{"formula": "the reaction SiH3Cl* → SiH2Cl* + H* on Ru/Si-terminated CsCl-type RuSi(110) precovered with 6.2 CO per nm²", "case": "0.97 nm² cell", "xc": "optB88-vdW//rev-vdW-DF2", "remark": "the same calculation in rev-vdW-DF2 missed its lab check on clean surfaces' barriers; it may split as it lands", "activation energy from the adsorbed reactant [eV]": 0.64}
{"formula": "cleavage of adsorbed Si3H8 to adsorbed SiH3SiHSiH3 plus adsorbed H on Ni/Si-terminated NiSi(111) precovered to 1.9 dmap per nm²", "case": "1.54 nm² cell, dmap: 1-dimethylamino-2-propoxide", "xc": "r²SCAN+rVV10//rev-vdW-DF2", "remark": "the same calculation in rev-vdW-DF2 missed its lab check on clean surfaces' barriers; an adsorbed state may be short-lived; it may split as it lands; the layer has a lower arrangement that the search missed", "activation energy from the adsorbed reactant [eV]": 0.11}
{"formula": "Si3H8(ads) → SiH3SiHSiH3(ads) + H(ads) on Si-terminated CoSi2(111), iPr-amd-precovered at 1.3 nm⁻²", "case": "1.49 nm² cell, iPr-amd: N,N'-diisopropylacetamidinate", "xc": "r²SCAN+rVV10//rev-vdW-DF2", "remark": "the same calculation in rev-vdW-DF2 missed its lab check on clean surfaces' barriers", "activation energy from the adsorbed reactant [eV]": 0.53, "ETS − E(gas-phase reactant) [eV]": 0.14}
{"formula": "the reaction Rh(acac)(cod)* → Rh(cyclo[CCH2CH2CHCHCH2CH2CH])(acac)* + H* on Rh(211) precovered with 1.1 acac per nm²", "case": "1.78 nm² cell, acac: acetylacetonate, cod: 1,5-cyclooctadiene", "xc": "RPBE//rev-vdW-DF2", "remark": "the reactant is unbound in this method, so this means little", "activation energy from the adsorbed reactant [eV]": 0.32}
{"formula": "the reaction MoH2Cp2* → MoHCp2* + H* on Si-terminated tetragonal MoSi2(112) precovered with 3.6 N(CH3)2 per nm²", "case": "1.65 nm² cell", "xc": "optB88-vdW//rev-vdW-DF2", "remark": "the same calculation in rev-vdW-DF2 missed its lab check on clean surfaces' barriers", "activation energy from the adsorbed reactant [eV]": 0.85}
{"formula": "the reaction Hf(NH2)Br3* → Hf(NH2)Br2* + Br* on Hf/N-terminated HfN(100)", "xc": "optB88-vdW//rev-vdW-DF2", "remark": "the same calculation in rev-vdW-DF2 missed its lab check", "activation energy from the adsorbed reactant [eV]": 0.90}
{"formula": "reaction Ir(C2H4)2(acac)* → Ir(C2H4)2* + acac* on Ir(111) precovered with 11.2 Al per nm²", "case": "1.61 nm² cell, acac: acetylacetonate", "xc": "rev-vdW-DF2", "remark": "this method missed its lab check on clean surfaces' barriers; the surface itself rearranges; an adsorbed state may be short-lived; the search may have missed a lower arrangement of the layer; DFT didn't follow the whole path", "activation energy from the adsorbed reactant [eV]": 0.33}
{"formula": "the reaction SiHCl3* → SiCl3* + H* on Si-terminated C54-TiSi2(111) precovered with 4.4 CH3CH(CH3)O per nm²", "case": "1.36 nm² cell", "xc": "RPBE//rev-vdW-DF2", "remark": "the surface itself rearranges; the layer rearranges into a lower form than its reference; the layer has a lower arrangement that the search missed; the barrier may be too high, as the path starts above the reactants' lowest state; counts from the reactant's rearranged layer; the top may be too high, as its layer is in a higher form than the reactant's; the search may have missed a lower arrangement of the layer; the barrier may be too low, as DFT didn't follow the whole path; the reactant is unbound in this method, so this means little", "activation energy from the adsorbed reactant [eV]": 2.29}
{"formula": "reaction Al(CH3CH(CH2)CH3)(Cp)* → Al(CH3CH(CH2)CH3)* + (Cp)* on Al/Cu-terminated θ-CuAl2(101)", "xc": "optB88-vdW//rev-vdW-DF2", "remark": "the same calculation in rev-vdW-DF2 missed its lab check", "activation energy from the adsorbed reactant [eV]": 0.28}
{"formula": "Ni(iPr-amd)2* → Ni(CH3CH(CH3)NC(CH3)NC(CH3)CH3)(iPr-amd)* + H* on Al/Ni-terminated NiAl(110) precovered with 2.4 CH3 per nm²", "case": "1.64 nm² cell, iPr-amd: N,N'-diisopropylacetamidinate", "xc": "r²SCAN+rVV10//rev-vdW-DF2", "remark": "the same calculation in rev-vdW-DF2 missed its lab check on clean surfaces' barriers; the barrier may be far too high, as the path may not begin at the reactant's lowest pose; the surface itself rearranges", "activation energy from the adsorbed reactant [eV]": 1.50}
{"formula": "CCHCHC(ads) → CHCHC(ads) + C(ads) on Al-terminated Ni2Al3(10-11)", "xc": "rev-vdW-DF2", "remark": "this method missed its lab check", "activation energy from the adsorbed reactant [eV]": 1.48}
{"formula": "reaction Ru(EtCp)(dmpd)* → Ru(CH3C(CH2)CHC(CH2)CH2)(EtCp)* + H* on Ru(10-15) precovered with 5.9 CO per nm²", "case": "1.69 nm² cell, dmpd: 2,4-dimethylpentadienyl", "xc": "r²SCAN+rVV10//rev-vdW-DF2", "remark": "the same calculation in rev-vdW-DF2 missed its lab check on clean surfaces' barriers", "activation energy from the adsorbed reactant [eV]": 0.68}